When a P(O) center in alpha-quartz SiO₂ (ground-state configuration in each charge state) is calculated with r2SCAN (remark: the supercell may bias an open shell's anisotropy; not checked against measurements), the lowest eigenvalue of the elastic dipole tensor in charge state 0 (positive for lattice expansion) is 2.4 eV, the intermediate eigenvalue of the elastic dipole tensor in charge state 0 (positive for lattice expansion) is 3.8 eV and the largest principal value of the elastic dipole tensor in charge state 0 (positive for lattice expansion) is 11.3 eV.

We ran HSEsol on a Fe(Zn) center in zinc oxide (ZnO) (ground-state configuration in each charge state) (remark: not checked against measurements) and found that its lowest principal value of the elastic dipole tensor for q = +1, E_F = E_VBM (positive = expansive) is 1.2 eV, its P_2 (principal elastic dipole components ordered P_1 ≤ P_2 ≤ P_3, positive = expansive), q = +1, E_F = E_VBM is 2.4 eV and its P_max(q = +1, E_F = E_VBM), largest eigenvalue of the elastic dipole tensor (positive = expansion) is 2.4 eV.

When a N(O) center in magnesium oxide (MgO) (ground-state configuration in each charge state) is calculated with DD-r²SCAN (remark: the supercell may bias an open shell's anisotropy; not checked against measurements), the lowest eigenvalue of the elastic dipole tensor in charge state 0 (positive for lattice expansion) is -0.5 eV, the intermediate eigenvalue of the elastic dipole tensor in charge state 0 (positive for lattice expansion) is 5.5 eV and the largest principal value of the elastic dipole tensor in charge state 0 (positive for lattice expansion) is 5.5 eV.

We ran PBEsol on a Nᵢ center in rutile GeO₂ (minimum-energy geometry along the jump path) (remark: not checked against measurements) and found that its lowest principal value of the elastic dipole tensor for q = +1, E_F = E_VBM (positive = expansive) is 3.2 eV, its P_2 (principal elastic dipole components ordered P_1 ≤ P_2 ≤ P_3, positive = expansive), q = +1, E_F = E_VBM is 19.4 eV and its P_max(q = +1, E_F = E_VBM), largest eigenvalue of the elastic dipole tensor (positive = expansion) is 31.3 eV.

When a Pt(Si) center in 4H-SiC (P6₃mc, hexagonal) (ground-state configuration in each charge state) is calculated with r2SCAN (remark: not checked against measurements), the lowest principal value of the elastic dipole tensor for q = -1, E_F = E_VBM (positive = expansive) is 9.4 eV, the P_2 (principal elastic dipole components ordered P_1 ≤ P_2 ≤ P_3, positive = expansive), q = -1, E_F = E_VBM is 9.4 eV and the P_max(q = -1, E_F = E_VBM), largest eigenvalue of the elastic dipole tensor (positive = expansion) is 14.7 eV.

We ran HSE06 on a Ge(Ti) center in anatase TiO₂ (ground-state configuration in each charge state) (remark: not checked against measurements) and found that its lowest eigenvalue of the elastic dipole tensor in charge state 0 (positive for lattice expansion) is -3.5 eV, its intermediate eigenvalue of the elastic dipole tensor in charge state 0 (positive for lattice expansion) is -3.5 eV and its largest principal value of the elastic dipole tensor in charge state 0 (positive for lattice expansion) is -2.4 eV.

We ran HSE06 on Zn on Si's site next to interstitial Cu in diamond cubic Si (Fd-3m) (in its lowest form at each charge) and found that its lowest principal value of the elastic dipole tensor for q = -1, E_F = E_VBM (positive = expansive) is 3.7 eV, its P_2 (principal elastic dipole components ordered P_1 ≤ P_2 ≤ P_3, positive = expansive), q = -1, E_F = E_VBM is 3.7 eV and its P_max(q = -1, E_F = E_VBM), largest eigenvalue of the elastic dipole tensor (positive = expansion) is 6.7 eV.

We ran r2SCAN on Cl on O's site in cubic Y2O3 (Ia-3) (in its lowest form at each charge) (remark: the supercell may bias an open shell's anisotropy; not checked against measurements) and found that its lowest eigenvalue of the elastic dipole tensor in charge state 0 (positive for lattice expansion) is 8.2 eV, its intermediate eigenvalue of the elastic dipole tensor in charge state 0 (positive for lattice expansion) is 11.3 eV and its largest principal value of the elastic dipole tensor in charge state 0 (positive for lattice expansion) is 19.4 eV.

We ran DD-r²SCAN on P on S's site in zinc-blende ZnS (F-43m) (in its lowest form at each charge) (remark: not checked against measurements) and found that its lowest eigenvalue of the elastic dipole tensor in charge state 0 (positive for lattice expansion) is -1.1 eV, its intermediate eigenvalue of the elastic dipole tensor in charge state 0 (positive for lattice expansion) is 3.1 eV and its largest principal value of the elastic dipole tensor in charge state 0 (positive for lattice expansion) is 3.1 eV.

We ran DD-r²SCAN on a Li(Zr) center in monoclinic ZrO₂ (ground-state configuration in each charge state) (remark: not checked against measurements) and found that its lowest principal value of the elastic dipole tensor for q = -1, E_F = E_VBM (positive = expansive) is -7.5 eV, its P_2 (principal elastic dipole components ordered P_1 ≤ P_2 ≤ P_3, positive = expansive), q = -1, E_F = E_VBM is 0.8 eV and its P_max(q = -1, E_F = E_VBM), largest eigenvalue of the elastic dipole tensor (positive = expansion) is 10.1 eV.

When the P(Si)–P(Si) complex in beta-Si₃N₄ (P6₃/m, hexagonal) (ground-state configuration in each charge state) is calculated with DD-r²SCAN (remark: not checked against measurements), the lowest eigenvalue of the elastic dipole tensor in charge state 0 (positive for lattice expansion) is -12.9 eV, the intermediate eigenvalue of the elastic dipole tensor in charge state 0 (positive for lattice expansion) is -1.2 eV and the largest principal value of the elastic dipole tensor in charge state 0 (positive for lattice expansion) is 5.2 eV.

When the Sb(Si)–Fᵢ complex in zinc-blende Si₀.₅Ge₀.₅ (atomically ordered alloy, global-minimum geometry for each charge state q) is calculated with r2SCAN (remark: not checked against measurements), the lowest eigenvalue of the elastic dipole tensor in charge state 0 (positive for lattice expansion) is 8.0 eV, the intermediate eigenvalue of the elastic dipole tensor in charge state 0 (positive for lattice expansion) is 10.6 eV and the largest principal value of the elastic dipole tensor in charge state 0 (positive for lattice expansion) is 11.6 eV.